{"formula": "Cd3ZnTe3Se", "sg": "Cm, no. 8", "xc": "optB88-vdW", "remark": "doubtful: it includes the strain energy of another functional's geometry", "E_f [eV per atom]": -0.4}
{"formula": "In7GaSe8", "sg": "R3m, no. 160", "case": "2D slab, 1 layer", "xc": "rVV10", "E_f [eV per atom]": -0.4}
{"formula": "Hf4S3Se4Te", "sg": "P3m1, no. 156", "xc": "optPBE-vdW", "E_f [eV per atom]": -1.4}
{"formula": "Cr2ZrS4", "sg": "C2/m, no. 12", "xc": "LDA", "remark": "doubtful: it includes the strain energy of another functional's geometry", "E_f [eV per atom]": -1.1}